DFT results

Compound; Space group; System; Theory; Result
ZnGaGeN3; Cm; -; DD-RSH-CAM with spin-orbit coupling; computed Eg^dir − Eg (DD-RSH-CAM) 0.04 eV
Cu2AuTaTe4; P-42m; temperature: 600, bands: hse06, carriers: electrons, doping: 19; AMSET without the carriers' screening of phonons (r²SCAN's bands fitted to HSE06's, with spin-orbit coupling); "n-type carrier mobility at 600 K computed with AMSET 37 cm²/Vs; μe (AMSET, 600 K, second-best axis) 43 cm²/Vs; POP share of the total electron scattering rate at 600 K (pure crystal) 83 %; electron POP scattering rate at 600 K (undoped crystal) 32.8 per ps; AMSET-calculated mobility at 600 K for an electron concentration of 10¹⁹ cm⁻³ 25 cm²/Vs; n-type electrical conductivity from AMSET at a carrier density of 10¹⁹ cm⁻³ and T = 600 K 41 S/cm"
RhBO3; R-3c; -; DD-RSH-CAM with spin-orbit coupling; computed E_gap 3.9 eV
LiBSe2; I-42d; -; r²SCAN+rVV10; computed E_gap 2.3 eV
Zr3CuO; Cmcm; -; DFT-r2SCAN; "relative spread of the superconducting gap over the Fermi surface (r2SCAN, with any SOC correction) 52 %; intrinsic London penetration depth from r²SCAN, with any correction for spin-orbit coupling 85 nm; clean-limit coherence length (r2SCAN, with any SOC correction) 50 nm; twice the first moment of the Eliashberg function α²F(ω) 235 meV²; logarithmic moment ω_log of the Eliashberg spectral function at the r2SCAN level, after any spin-orbit correction 13.5 meV"
ZnTaO3; P-1; -; DFT-r2SCAN; E_form -2.4 eV atom⁻¹
MnCo5Ge2; P4/mmm; -; DFT-r2SCAN; E_form -0.2 eV atom⁻¹
ZnIn2SnP4; I-4; temperature: 300; Boltzmann equation in r²SCAN+rVV10; "r²SCAN+rVV10 κl,avg at room temperature 40.3 W/m·K; lattice contribution to the thermal conductivity along the least conducting axis at room temperature, calculated by solving the BTE with the r²SCAN functional 38.30 W/m·K; max/min LTC anisotropy at room temperature (DFT-r2SCAN + BTE) 1.08; r2SCAN Boltzmann-equation mean phonon linewidth relative to frequency at room temperature 0.33 %; wave-like tunneling fraction of the lattice thermal conductivity at room temperature from the Boltzmann transport equation with r2SCAN 0.14 %"
Rb2UWSb2O12; C2/m; -; DFT-r2SCAN; net magnetization 0.0 Bohr magnetons per atom
TiVSi4; F222; -; DFT-PBEsol; "mass density 4.47 g/cm3; decomposition energy ΔEd (compound minus competing phases) 14 meV atom⁻¹; DOS at EF 0.32 per eV per atom"
příbramite (CuSbSe2); Pnma; -; r²SCAN+rVV10; net magnetization 0.0 Bohr magnetons per atom
maricite-type AgMgVO4; -; -; DFT-HSE06; net magnetization 0.0 Bohr magnetons per atom